Compound; Case; Method; Shortest interfacial Br–Al bond, adsorbate Br to surface Al [Å]
Br_ad on the Al-terminated Al3Ta(110) slab already carrying 2.9 I adatoms per nm²; 1.4 nm² surface supercell; rev-vdW-DF2; 2.55